rev-vdW-DF2 predicts that HCOO adsorbed on the Mo(110) surface has a nearest-neighbour O_ads–Mo_surf distance of 2.15 Å, a nearest-neighbour C_ads–Mo_surf distance of 2.26 Å, a longest intra-adsorbate O-C bond length of 1.37 Å and a length of the C–H bond in the adsorbed state of 1.10 Å.